fragmentation of gaseous Nb(OH)$_2$ into Nb(OH) and OH⁻ upon electron capture / r2SCAN-D4//ωB97X-D3(BJ) (remark: not checked against measurements) / thermochemical onset at 0 K: 3.77 eV
hexagonal GaN (P63mc) in which Sn substitutes for 2.08% of the Ga (dopant concentration 9.2×10²⁰ cm⁻³), without spin-orbit coupling, periodic arrangement of neutral dopant atoms, undoped bulk r2SCAN cell dimensions / HSE06 on r2SCAN geometries (remark: not checked against measurements) / electron Fermi energy (E$_F$ − E$_c$) with the donors replaced by host atoms and their electrons compensated by jellium: 1.187 eV